ordered HfS1.5Te0.5 (Pm, monoclinic)
functional: r²SCAN+D3(BJ)
wavenumber of the lowest-lying optical phonon at the Brillouin zone centre (negative if imaginary): 61.36 cm^-1

Bi2PbZn (I-42d, tetragonal)
functional: PET-OMat-S (machine-learned potential)
VRH shear modulus G: 11.73 GPa
isotropic Young's modulus in the Voigt–Reuss–Hill (VRH) scheme: 31.31 GPa
stiffness matrix element C11: 40.14 GPa
stiffness matrix element C12: 26.25 GPa
stiffness matrix element C13: 27.13 GPa
stiffness matrix element C33: 42.80 GPa

Ge3SSe5 (P3m1)
functional: DFT-LDA
cell volume per atom: 21 A^3/atom

NiZr3 (P4/mmm, tetragonal)
functional: DFT (PBEsol)
cell volume per atom: 19 A^3/atom

Br3SnTl (R-3, rhombohedral), same cell size and shape as TlSnCl3
functional: r²SCAN+rVV10
wavenumber of the lowest-lying optical phonon at the Brillouin zone centre (negative if imaginary): 32.93 cm^-1

S2Se4Zr3 (R3, rhombohedral), external pressure of 1.5 GPa
functional: r²SCAN+rVV10
computed direct band gap: 1.349 eV

Ga4Al2Sb3As3 (P-4m2)
functional: HSE06 hybrid DFT
computed band gap: 0.9 eV

GaVZn2 (P4/mmm, tetragonal)
functional: DFT-LDA
formation energy from the elements: -0.2 eV/atom